ZnCd₄S₂Se₃ (Imm2, no. 44) by r2SCAN meta-GGA → volume 26 Å³ per atom